DFT results

- La3Ni4Ga2 (C2/m), r2SCAN structure, axes b < c < a: DFT-HSE06 ρ0λ from the directionally averaged conductivity in the constant-mean-free-path approximation 20.1 ×10⁻¹⁶ Ω m²
- intermetallic Al3Ir (P6_3/mmc), DFT-r2SCAN optimised crystal structure: r²SCAN + spin-orbit coupling ρλ along the a axis at constant λ 35.5 ×10⁻¹⁶ Ω m², ρλ along the c axis at constant λ 19.9 ×10⁻¹⁶ Ω m², ρ0λ from the directionally averaged conductivity in the constant-mean-free-path approximation 28.1 ×10⁻¹⁶ Ω m²
- ZrNiAl-type HfRuP: LAK (remark: not checked against measurements; the lattice has imaginary phonons at 295 K in one or more functionals) ρλ along the a axis at constant λ 32.6 ×10⁻¹⁶ Ω m², ρλ along the c axis at constant λ 8.07 ×10⁻¹⁶ Ω m², (ρ₀λ)_avg, average over transport directions, constant mean free path 16.2 ×10⁻¹⁶ Ω m²
- BiPdTe (P213), r2SCAN structure: r²SCAN + spin-orbit coupling (remark: without dispersion, so weakly bound layers or chains may lie too far apart) ρ₀λ product (constant mean free path approximation) 22.6 ×10⁻¹⁶ Ω m²
- LuRh2 Laves phase, DFT-r2SCAN optimised crystal structure: r²SCAN + spin-orbit coupling ρ₀λ product (constant mean free path approximation) 15.7 ×10⁻¹⁶ Ω m²
- Ca4In2N (calcium indium nitride) (I4_1/amd), DFT-r2SCAN optimised crystal structure: r²SCAN + spin-orbit coupling ρλ along the a axis at constant λ 28.0 ×10⁻¹⁶ Ω m², ρλ along the c axis at constant λ 133 ×10⁻¹⁶ Ω m², ρ0λ from the directionally averaged conductivity in the constant-mean-free-path approximation 38.0 ×10⁻¹⁶ Ω m²
- α-Ta5Si3, DFT-r2SCAN optimised crystal structure: r²SCAN + spin-orbit coupling ρλ along the a axis at constant λ 18.1 ×10⁻¹⁶ Ω m², ρλ along the c axis at constant λ 18.8 ×10⁻¹⁶ Ω m², ρ0λ from the directionally averaged conductivity in the constant-mean-free-path approximation 18.4 ×10⁻¹⁶ Ω m²
- intermetallic KHg (P-1), structure optimized with r2SCAN, axes chosen so that c > b > a: DFT-HSE06 ρ0λ from the directionally averaged conductivity in the constant-mean-free-path approximation 41.0 ×10⁻¹⁶ Ω m²